Calculated properties

At the r2SCAN+rVV10 level, orthorhombic As3I5In2Zn4 (Pmm2, no. 25) shows a volume of 30.8 Å³ per atom.

According to r2SCAN, rhombohedral Ag6Cd3S3Sb4Se9 (R3, no. 146) has a volume of 27.5 Å³ per atom.

At the r2SCAN level, tetragonal BaLi2S4Si (I-42m, no. 121) shows a volume of 22.0 Å³ per atom.

At the r2SCAN0 level, triclinic AsBa2Cs3O12W2 (P-1, no. 2) shows a volume of 21.4 Å³ per atom.